We ran a tunnelling model on r²SCAN (VASP, relaxed) on the In-doped a-Ti₀.₅₀Si₀.₅₀/Si contact (sample 26, dopant on Si site 2 in plane 3, with 4 Si neighbors) and found that its decimal logarithm of the specific contact resistivity in ohm cm² is -8.93.
When sample 17 of the a-Ti₀.₅₀(Si,Ge)0.50/Si₀.₅Ge₀.₅ contact stack with P in place of Si in the amorphous layer (site 3, coordination shell of 3 Ti, 1 Ge and 2 Si) is calculated with a tunnelling model on HSE06 + SOC, the decimal logarithm of the specific contact resistivity in ohm cm² is -8.79.